HfZrO4 (Pc), W on Hf's site next to a vacancy of Zr, polar orthorhombic phase, Hf and Zr in alternate (001) planes, charge -3, spin 1/2, about C1 symmetry, nucleus: O with 1 W at 2.06 Å, 1 Hf at 2.07 Å and 1 Zr at 2.16 Å, 2.06 Å from the atom with the most spin | HSE06 | smallest-magnitude principal value of the ¹⁷O hyperfine tensor: 2.24 MHz | oxygen-17 hyperfine interaction tensor eigenvalue with the middle absolute value: 3.29 MHz | ¹⁷O principal hyperfine coupling constant (largest in magnitude): -13.1 MHz | core contribution to the ¹⁷O Fermi contact term: 2.94 MHz
m-zirconia, complex of a vacant O site and Ca at the Zr position (Va_O–Ca_Zr), charge +1, spin 1/2, on the O site with 3 Zr at a mean 2.09 Å, about C1 symmetry, nucleus: O with 2 Zr at 2.15 to 2.25 Å and 1 Ca at 2.27 Å, with the most spin | HSE06 (remark: this charge is never the stable one) | smallest-magnitude principal value of the ¹⁷O hyperfine tensor: 77.5 MHz | oxygen-17 hyperfine interaction tensor eigenvalue with the middle absolute value: 78.9 MHz | ¹⁷O principal hyperfine coupling constant (largest in magnitude): -291 MHz | core contribution to the ¹⁷O Fermi contact term: 105 MHz
monoclinic hafnium oxide (P21/c, #14), Os at the Hf position (Os_Hf), charge +2, spin 1, about C1 symmetry, nucleus: O with 1 Os at 1.88 Å and 2 Hf at 2.22 to 2.26 Å, 1.88 Å from the atom with the most spin | HSE06 | smallest-magnitude principal value of the ¹⁷O hyperfine tensor: -4.01 MHz | oxygen-17 hyperfine interaction tensor eigenvalue with the middle absolute value: 5.04 MHz | ¹⁷O principal hyperfine coupling constant (largest in magnitude): -25.6 MHz | core contribution to the ¹⁷O Fermi contact term: 9.29 MHz
monoclinic gallium oxide, complex of Li at the Ga position and Hf at the Ga position (Li_Ga–Hf_Ga), charge +1, spin 1, on the Ga site with 4 O at a mean 1.84 Å and the Ga site with 6 O at a mean 2.00 Å, about C1 symmetry, nucleus: O with 1 Li at 1.94 Å and 2 Ga at 2.01 to 2.02 Å, with the most spin | HSE06 | smallest-magnitude principal value of the ¹⁷O hyperfine tensor: 42.3 MHz | oxygen-17 hyperfine interaction tensor eigenvalue with the middle absolute value: 43.6 MHz | ¹⁷O principal hyperfine coupling constant (largest in magnitude): -158 MHz | core contribution to the ¹⁷O Fermi contact term: 57.6 MHz
quartz (silica) (P3221, #154), Ir at the Si position (Ir_Si), charge -2, spin 1/2, about C1 symmetry, nucleus: O with 1 Si at 1.58 Å and 1 Ir at 2.03 Å, 2.03 Å from the atom with the most spin | HSE06 | smallest-magnitude principal value of the ¹⁷O hyperfine tensor: 2.00 MHz | oxygen-17 hyperfine interaction tensor eigenvalue with the middle absolute value: 2.89 MHz | ¹⁷O principal hyperfine coupling constant (largest in magnitude): -8.76 MHz | core contribution to the ¹⁷O Fermi contact term: 2.46 MHz
tetragonal strontium titanate, Ir at the Ti position (Ir_Ti), charge +1, spin 1, about C1 symmetry, nucleus: O with 1 Ir at 1.89 Å, 1 Ti at 2.11 Å and 3 Sr at 2.68 to 2.79 Å, 1.89 Å from the atom with the most spin | HSE06 (remark: some of the distortion may be the host's own) | smallest-magnitude principal value of the ¹⁷O hyperfine tensor: 11.9 MHz | oxygen-17 hyperfine interaction tensor eigenvalue with the middle absolute value: -20.2 MHz | ¹⁷O principal hyperfine coupling constant (largest in magnitude): -20.7 MHz | core contribution to the ¹⁷O Fermi contact term: 17.2 MHz
alpha-Al2O3 (R-3c), Mg on Al's site next to Zn on Al's site, charge 0, spin 1, about C1 symmetry, nucleus: O with 3 Al at 1.85 to 1.98 Å and 1 Zn at 1.93 Å, 2.89 Å from the atom with the most spin | HSE06 | smallest-magnitude principal value of the ¹⁷O hyperfine tensor: 1.66 MHz | oxygen-17 hyperfine interaction tensor eigenvalue with the middle absolute value: 3.19 MHz | ¹⁷O principal hyperfine coupling constant (largest in magnitude): -38.5 MHz | core contribution to the ¹⁷O Fermi contact term: 11.8 MHz